DFT (PBEsol) gives the Mo-Ir compound Mo3Ir in Pm-3n (r²SCAN geometry) (remark: the lattice has imaginary phonons at 295 K in one or more functionals) a ρλ at constant λ of 8.32 ×10⁻¹⁶ Ω m². DFT (r2SCAN) gives an O atom (bonded to 1 In, 1 Ga and 1 Zn; 2.81 Å from the defect) at an O vacancy (charge 0; the missing O was bonded to 1 In, 1 Ga and 2 Zn; nearest metals Zn at 1.8 Å, Ga at 2.1 Å, In at 2.5 Å, Zn at 2.6 Å and Zn at 2.9 Å) in a-InGaZnO (In:Ga:Zn = 1:1:2) (remark: such values missed their lab check; a learned potential made the glass) a nuclear quadrupole coupling constant C_Q of ¹⁷O of 4.24 MHz and a quadrupole asymmetry parameter η of 0.38. hybrid DFT (HSE06) predicts that N on O's site in monoclinic HfO2 in P21/c (charge +2, spin 1/2, on the O site with 3 Hf at a mean 2.08 Å, about C1 symmetry, nucleus: Hf with 6 O at 2.05 to 2.23 Å and 1 N at 2.24 Å, 2.24 Å from the atom with the most spin) (remark: the isotropic part lacks core polarization) has a smallest-magnitude principal value of the ¹⁷⁷Hf hyperfine tensor of -14.6 MHz, a hafnium-177 hyperfine interaction tensor eigenvalue with the middle absolute value of -15.3 MHz and a largest-magnitude principal value of the ¹⁷⁷Hf hyperfine tensor of -17.5 MHz. ωB97M-V//ωB97X-D3(BJ) predicts that gaseous FeOBr2 (name: dibromooxoiron) (remark: spin-contaminated) has an O(2p) character of the hole left by vertical ionisation of 73 %, a Br(4p) character of the hole left by vertical ionisation of 15 %, a Fe(3d) character of the hole left by vertical ionisation of 12 % and a r_rms (ionized orbital, vertical ionization) of 1.5 Å. DFT (r2SCAN) predicts that Si at the Σ3 (111)[1-10] symmetric tilt grain boundary in bcc W (most stable site, one solute atom per 0.70 nm²) has a minimum Si-W distance from the solute of 2.29 Å, a Q_Bader(Si solute) of -0.08 e and a Voronoi volume of the Si solute of 13.7 Å^3. DFT (r2SCAN) predicts that InGaZnO4 (R3m) with Hf on 4% of the Ga sites (4.9×10²⁰ cm⁻³) (crystal with Ga and Zn in separate layers, periodic array of neutral dopants, at the undoped r2SCAN lattice, no spin-orbit coupling) (remark: the same calculation in HSE06 missed its lab check) has a Drude effective mass in the c direction of the dopant-free host with the same number of electrons in rigid bands of 0.355 m_0 and an optical effective mass perpendicular to the c axis (undoped host, rigid bands, same electron concentration) of 0.354 m_0. rev-vdW-DF2//r2SCAN+rVV10 predicts that the reaction [C2H2N3]* + HfCp(NMe2)3 → NMe2* + [C2H2N3]Hf(C5H5)(NMe2)2* (HfCp(NMe2)3 = (cyclopentadienyl)tris(dimethylamido)hafnium) at a full inhibitor layer of 1,2,4-triazole (bound by triazole → C2H2N3* + ½ H2; 5.4 per nm²) on bare Cu(111) (1.48 nm² cell) (remark: not checked against measurements; a structure isn't fully relaxed; from a constrained structure, not a true saddle) has an E_TS − E(separated reactants) of 1.99 eV and a barrier height measured from the adsorbed state of 3.18 eV. DFT (r2SCAN) predicts that Cl at the symmetric Σ9 (221)[1-10] tilt GB in Rh (fcc) (substitutional (Rh replaced), solute loading 1.15 atoms per nm²) has a nearest-neighbour Cl–Rh spacing (minimum) of 2.33 Å, a Bader-analysis charge state of the chlorine solute (negative = electrons gained) of -0.41 e and a grain boundary expansion relative to the clean boundary, measured along the boundary normal of 0.03 Å. B2GP-PLYP-D3(BJ)//ωB97X-D3(BJ) gives the gas-phase ion-pair formation e⁻ + SiClBr2I → SiClBr2⁺ + I⁻ + e⁻ (remark: not checked against measurements) an E_th (thermochemical, 0 K) of 7.72 eV. optB88-vdW//rev-vdW-DF2 gives the reaction SiI* → I* + Si* on Ni/Si-terminated NiSi(111) (remark: the same calculation in rev-vdW-DF2 missed its lab check) an activation energy (E_a) relative to the adsorbed reactant state of 0.34 eV. rev-vdW-DF2//r2SCAN+rVV10 gives the reaction MoCl5 → MoCl4(CH3)* + Cl* (in which the surface's Si-C bond parts, with what it took from the surface in brackets) on amorphous SiO2 with 4.1 Si-CH3 groups/nm² (cell footprint 1.45 nm²) (remark: not checked against measurements; may include the release of crowding strain; one patch of a glass that a learned potential made; the slab may have a lower form) a ΔE_rxn (separated reactants → adsorbed products) of -0.32 eV. DFT (PBEsol) gives Pt2Al in Pnma (r2SCAN structure, axes b < a < c) a Sharvin conductance per unit area through the (001) plane of 0.536 ×10¹⁵ S/m², a Sharvin conductance per unit area through the (100) plane of 0.365 ×10¹⁵ S/m², a Sharvin conductance per unit area through the (010) plane of 0.478 ×10¹⁵ S/m², a Sharvin conductance per unit area through the (110) plane of 0.445 ×10¹⁵ S/m², a Sharvin conductance per unit area through the (101) plane of 0.428 ×10¹⁵ S/m² and a Sharvin conductance per unit area through the (011) plane of 0.509 ×10¹⁵ S/m².